Computed values

Compound  Symmetry  System  Theory  E$_{vac}$ − E$_{F}$ [eV]
Y$_{2}$Ni$_{2}$Ga  Immm  (100)-oriented surface, d$_{slab}$ = 4.1 Å  r2SCAN  3.33